Calculated properties

We ran r2SCAN+rVV10 on AgHg₂Br₅ in #8 and found that its net magnetization is 0.00 Bohr magnetons per atom. We ran r2SCAN+U on AgVF₆ in #132 and found that its net magnetization is 0.00 Bohr magnetons per atom. We ran DFT (r2SCAN) on Na2MoTcO6 in I4/m and found that its net magnetization is 0.00 Bohr magnetons per atom. When ThSeS in #129 is calculated with r2SCAN+rVV10, the net magnetization is 0.00 Bohr magnetons per atom. We ran r2SCAN+rVV10 on Nb₃SeCl₇ in #156 and found that its net magnetization is 0.00 Bohr magnetons per atom. We ran DFT (r2SCAN) on Ti₂VB₆ in #166 and found that its net magnetization is 0.00 Bohr magnetons per atom. We ran DFT-PBE on Gd₂CS in #194 and found that its net magnetization is 3.50 Bohr magnetons per atom. We ran DFT (r2SCAN) on LaIr2Ge2 in I4/mmm and found that its net magnetization is 0.00 Bohr magnetons per atom. When Na2AgCd2O2F3 in I4mm is calculated with DFT (r2SCAN), the net magnetization is 0.00 Bohr magnetons per atom. When MnPaF₇ in #74 is calculated with r2SCAN+U, the net magnetization is 0.00 Bohr magnetons per atom. We ran DFT (r2SCAN) on U₄C₃As₂ in #12 and found that its net magnetization is 0.00 Bohr magnetons per atom. When NiTa₃Te₄ in #12 is calculated with r2SCAN+rVV10, the net magnetization is 0.00 Bohr magnetons per atom. When Li₄MnOCl₄ in #156 is calculated with DFT (r2SCAN), the net magnetization is 0.00 Bohr magnetons per atom. We ran DFT (r2SCAN) on Rh3PtAl4 in I4/mmm and found that its net magnetization is 0.00 Bohr magnetons per atom. We ran DFT (r2SCAN) on Li₉Mn₄Ge₃O₁₆ in #146 and found that its net magnetization is 0.53 Bohr magnetons per atom. When TlCuFe₂Se₄ in #91 is calculated with r2SCAN+rVV10, the net magnetization is 0.00 Bohr magnetons per atom.